* short-circuited Pt(111)/wurtzite Al0.67Sc0.33N(0001)/Pt(111) capacitor, 8 cation planes thick, ordered alloy with zigzag chains of the rarer cation, fcc Pt strained to fit the film, single domain, with In in place of all the outermost cations at its top interface, polarized toward the top interface, planes counted from the interface that the polarization points away from: r²SCAN+rVV10 (remark: not checked against measurements) LDOS at E_F (cation plane 7) 0.013 per eV per cation, LDOS at E_F (cation plane 8) 0.11 per eV per cation
* shorted ZrN/Hf0.5Zr0.5O2/ZrN ferroelectric capacitor (Pca21 film, all layers (001)-oriented), 8 cation planes thick, ordered alloy, rock-salt ZrN strained to fit the film, abrupt single-domain model, polarization counted from cubic fluorite, polarized from bottom to top, with one O moved from the film's outermost layer into the electrode at the bottom interface, one per 53 Å², neutral cell, planes counted from the interface that the polarization points away from: r²SCAN+rVV10 (remark: not checked against measurements; the defect may be spread over several sites) LDOS at E_F (cation plane 7) 0.034 per eV per cation, LDOS at E_F (cation plane 8) 0.12 per eV per cation
* a shorted capacitor of wurtzite Al0.67Sc0.33N (0001) between Ti-ended TiN(111) electrodes, 8 cation planes thick, ordered alloy with zigzag chains of the rarer cation, rock-salt TiN strained to fit the film, abrupt single-domain model, polarized from bottom to top, with one N vacancy in the outermost layer at the top interface, one per 55 Å², neutral cell, planes counted from the interface that the polarization points away from: r²SCAN+rVV10 (remark: not checked against measurements; the electrode is strained by up to 5.6%) LDOS at E_F (cation plane 7) 0.0084 per eV per cation, LDOS at E_F (cation plane 8) 0.026 per eV per cation
* polar tetragonal (P4mm) PbZr0.5Ti0.5O3(001) slab between the (001) faces of two short-circuited rhodium electrodes, 17 cation planes thick, ending in PbO, ordered alloy, fcc Rh strained to fit the film, single domain, planes counted from the interface that the polarization points away from: r²SCAN+rVV10 (remark: not checked against measurements; the electrode is strained by up to 6.0%; an interface reacted) LDOS at E_F (cation plane 7) 7e-06 per eV per cation, LDOS at E_F (cation plane 8) 8.1e-07 per eV per cation, LDOS at E_F (cation plane 9) 6.5e-07 per eV per cation, LDOS at E_F (cation plane 10) 1.2e-06 per eV per cation, LDOS at E_F (cation plane 11) 1.9e-06 per eV per cation, LDOS at E_F (cation plane 12) 2.2e-05 per eV per cation
* capacitor stack at 0 V (film: wurtzite AlN (0001), both electrodes: Ru (0001)), 8 cation planes thick, hcp Ru strained to fit the film, abrupt single-domain model, with 1/3 H added for each outermost cation at its top interface, polarized toward the top interface, planes counted from the interface that the polarization points away from: r²SCAN+rVV10 (remark: not checked against measurements) LDOS at E_F (cation plane 7) 0.0043 per eV per cation, LDOS at E_F (cation plane 8) 0.015 per eV per cation
* a shorted capacitor of tetragonal (P4mm) PbTiO3 (001) between Ir(001) electrodes, 16 cation planes thick, ending in TiO2 below and PbO above, fcc Ir strained to fit the film, abrupt single-domain model, polarized toward the top interface, planes counted from the interface that the polarization points away from: r²SCAN+rVV10 (remark: not checked against measurements) LDOS at E_F (cation plane 7) 1.9e-06 per eV per cation, LDOS at E_F (cation plane 8) 4.9e-07 per eV per cation, LDOS at E_F (cation plane 9) 2e-06 per eV per cation, LDOS at E_F (cation plane 10) 2.5e-06 per eV per cation, LDOS at E_F (cation plane 11) 4.1e-05 per eV per cation, LDOS at E_F (cation plane 12) 5.3e-05 per eV per cation
* shorted capacitor of polar (Pca21) Hf0.5Zr0.5O2 (001) on Ti-ended TiN(111) and under Al(111), 8 cation planes thick, ordered alloy, rock-salt TiN and fcc Al strained to fit the film, abrupt single-domain model, polarization counted from cubic fluorite, polarized away from the top interface, planes counted from the interface that the polarization points away from: r²SCAN+rVV10 (remark: not checked against measurements; the top electrode is strained by up to 6.9%; an electrode reconstructed; the film became distorted at an interface) LDOS at E_F (cation plane 7) 0.051 per eV per cation, LDOS at E_F (cation plane 8) 0.32 per eV per cation
* MFM capacitor at V = 0 (film: Pca21 HfO2 (001), both electrodes: Mo (110)), 8 cation planes thick, bcc Mo strained to fit the film, abrupt single-domain model, polarization counted from cubic fluorite, with 1/2 O added and 1/2 H added for each outermost cation at its top interface, polarized away from the top interface, planes counted from the interface that the polarization points away from: r²SCAN+rVV10 (remark: not checked against measurements) LDOS at E_F (cation plane 7) 0.0060 per eV per cation, LDOS at E_F (cation plane 8) 0.15 per eV per cation
* polar tetragonal (P4mm) PbZr0.5Ti0.5O3(001) slab between the (001) faces of two short-circuited iridium electrodes, 16 cation planes thick, ending in (Zr,Ti)O2 below and PbO above, ordered alloy, fcc Ir strained to fit the film, abrupt single-domain model, polarized toward the top interface, planes counted from the interface that the polarization points away from: r²SCAN+rVV10 (remark: not checked against measurements) LDOS at E_F (cation plane 7) 9e-07 per eV per cation, LDOS at E_F (cation plane 8) 1e-06 per eV per cation, LDOS at E_F (cation plane 9) 2e-06 per eV per cation, LDOS at E_F (cation plane 10) 7.9e-06 per eV per cation, LDOS at E_F (cation plane 11) 3e-05 per eV per cation, LDOS at E_F (cation plane 12) 0.00011 per eV per cation
* a shorted capacitor of tetragonal (P4mm) PbZr0.5Ti0.5O3 (001) between Au(001) electrodes, 16 cation planes thick, ending in (Zr,Ti)O2 below and PbO above, ordered alloy, fcc Au strained to fit the film, abrupt single-domain model, polarized toward the top interface, planes counted from the interface that the polarization points away from: r²SCAN+rVV10 (remark: not checked against measurements) LDOS at E_F (cation plane 7) 1.3e-06 per eV per cation, LDOS at E_F (cation plane 8) 7.4e-08 per eV per cation, LDOS at E_F (cation plane 9) 6.4e-07 per eV per cation, LDOS at E_F (cation plane 10) 4.4e-07 per eV per cation, LDOS at E_F (cation plane 11) 1e-05 per eV per cation, LDOS at E_F (cation plane 12) 2.2e-05 per eV per cation
* CoAl(110)/wz-AlN(0001)/CoAl(110) stack in short circuit, 8 cation planes thick, CsCl-type CoAl strained to fit the film, abrupt single-domain model, polarized from bottom to top, with one N vacancy in the outermost layer at the top interface, one per 42 Å², neutral cell, planes counted from the interface that the polarization points away from: r²SCAN+rVV10 (remark: not checked against measurements) LDOS at E_F (cation plane 7) 0.0046 per eV per cation, LDOS at E_F (cation plane 8) 0.017 per eV per cation
* shorted parallel-plate capacitor made of (0001)-oriented WZ Al0.75Y0.25N and (111)-oriented, hafnium-terminated HfN electrodes, 8 cation planes thick, ordered alloy with zigzag chains of the rarer cation, rock-salt HfN strained to fit the film, abrupt single-domain model, planes counted from the interface that the polarization points away from: r²SCAN+rVV10 (remark: not checked against measurements) LDOS at E_F (cation plane 7) 0.0083 per eV per cation, LDOS at E_F (cation plane 8) 0.062 per eV per cation